According to r²SCAN, Hf₃PN₆ in Cmc2₁, no. 36 has a reflectance (450 nm) of 19 %, a reflectance (550 nm) of 18 %, a reflectance (633 nm) of 19 % and a reflectance (650 nm) of 20 %.
At the r2SCAN+U+rVV10 level, SnFe₂RbBr₈ in P1, no. 1 shows a mean Bader basin volume (Rb) of 29.8 Å³, a mean Bader basin volume (Fe) of 13.2 Å³, a mean Bader basin volume (Sn) of 24.7 Å³ and a mean Bader basin volume (Br) of 39.1 Å³.
At the r²SCAN level, AlFeLa₂ in Cm, no. 8 shows a mean spins with what they induce (Fe) of 1.32 μB.
At the r²SCAN level, CrPbLi₄O₆ in C2, no. 5 shows an energy of formation of -1.88 eV/atom.
According to r²SCAN, NbTa₂Na₃N₆ in C2/m, no. 12 has an energy of formation of -1.07 eV/atom.
According to r2SCAN shifted to the HSE06 gap, Bi4Ti3O12 in I4/mmm has a refractive index at long wavelengths of 2.50, an electronic permittivity of 6.26, a refractive index at 589 nm of 2.61, a birefringence at long wavelengths of 0.067, a birefringence at 589 nm of 0.082 and a Abbe number of 19. In the lab, Bi4Ti3O12 (phase not stated) shows a refractive index of 2.59 (single crystal).
According to r²SCAN, TcBi₃O₇ in P2₁, no. 4 has an electrons per atom (filled shells, Bi 6s) of 1.8, a band centre from the Fermi level (filled shells, Bi 6s) of -9.24 eV, an electrons per atom (filled shells, Bi 6p) of 1.3, a band centre from the Fermi level (filled shells, Bi 6p) of -4.88 eV, an electrons per atom (filled shells, Tc 4d) of 4.6 and a band centre from the Fermi level (filled shells, Tc 4d) of -4.29 eV.
According to r²SCAN, Ga₉Rh₄Y₁₁ in Cmmm, no. 65 has a mean Bader basin volume (Y) of 16.5 Å³, a mean Bader basin volume (Rh) of 24.1 Å³ and a mean Bader basin volume (Ga) of 27.0 Å³.